Computed values

* Sb6STe8 [Cm, No. 8], atomically thin sheet, layer number N = 1: rVV10 (remark: doubtful) ionization potential 5.42 eV
* ZnBi2O4(010) surface [C2/m, No. 12], film 3.4 angstroms in thickness: HSE06 ionization potential 6.50 eV
* Cd2In2O5 [R3m], (11-20) surface, 5.3 Å film: r2SCAN+D3(BJ) ionization potential 5.55 eV
* ZnSb2(001) surface [P2_1/c, No. 14], film 8.6 angstroms in thickness: vdW-DF2 ionization potential 4.53 eV